DFT (PBEsol) predicts that rhombohedral ordered Ga0.8Al0.2Sb (space group R3m, rhombohedral) (remark: doubtful: it includes the strain energy of another functional's geometry) has an E_form of -0.10 eV atom⁻¹.